Calculated properties

Compound  Space group  Case  Method  Result
Ti2Mo3Si3  Ibam  -  DFT-r2SCAN  unit-cell edge length a 9.672 Å; b-axis length 9.718 Å; c 4.937 Å; mass per unit volume 6.697 g/cm³; mean distance to the closest neighbouring atom 2.535 Å; separation of the closest pair of atoms 2.469 Å
Nb2Cr3Fe  R-3m  Mo substituting for Nb, 1 in 8  DFT-r2SCAN  unit-cell edge length a 4.795 Å; c 12.33 Å; mean distance between the dopant and its 16 nearest neighbours 2.878 Å; relative change in mean atomic volume -0.768 %
Ba$_3$Sr$_2$Ca  Cmmm  -  DFT-r2SCAN  unit-cell edge length a 6.824 Å; b-axis length 20.34 Å; c 4.978 Å
Sn$_5$S$_8$Se$_2$  P-3m1  -  r²SCAN+D3(BJ)  unit-cell edge length a 3.692 Å; c 30.04 Å
NaPdTl$_2$F$_6$  I4/mmm  -  DFT-r2SCAN  unit-cell edge length a 5.947 Å; c 8.846 Å
C15 TiCo2  Fd-3m  Re substituting for Ti, 12.5% Re  DFT-PBEsol  unit-cell edge length a 6.550 Å; mean distance between the dopant and its 16 nearest neighbours 2.722 Å; relative change in mean atomic volume -0.115 %
SrMgCu$_2$Ga$_2$  C2/m  point defect Zn$_\text{Mg}$, 1-in-4 replacement  DFT-r2SCAN  unit-cell edge length a 7.388 Å; b-axis length 4.265 Å; c 7.331 Å; mean distance between the dopant and its 12 nearest neighbours 2.763 Å; relative change in mean atomic volume -1.319 %
Ca2GeSiN4  I-4  Ga substituting for Si, 1 in 4  DFT-r2SCAN  unit-cell edge length a 5.386 Å; c 7.041 Å; mean distance between the dopant and its 4 nearest neighbours 1.927 Å; relative change in mean atomic volume 1.459 %
Nb$_8$As$_3$P$_5$  Pmm2  point defect Sb$_\text{P}$ (site 3 of 5), dopant: Sb, 20%  DFT-r2SCAN  unit-cell edge length a 3.408 Å; b-axis length 3.435 Å; c 23.56 Å; mean distance between the dopant and its 6 nearest neighbours 2.756 Å; relative change in mean atomic volume 3.997 %
HfSnS2Se2  P2/m  -  r²SCAN+D3(BJ)  unit-cell edge length a 6.098 Å; b-axis length 3.697 Å; c 6.532 Å; mass per unit volume 5.863 g/cm³; mean distance to the closest neighbouring atom 2.599 Å; mean separation ⟨d⟩ between tin and its 6 closest neighbors 2.658 Å
Ru$_5$Pt$_4$  I4/mmm  point defect Fe$_\text{Pt}$, 1-in-12 replacement  DFT-r2SCAN  unit-cell edge length a 8.159 Å; c 3.833 Å; mean distance between the dopant and its 12 nearest neighbours 2.709 Å; relative change in mean atomic volume -0.612 %
Ba$_3$ScIr$_2$O$_9$  P-3m1  -  DFT-r2SCAN  unit-cell edge length a 5.752 Å; c 7.041 Å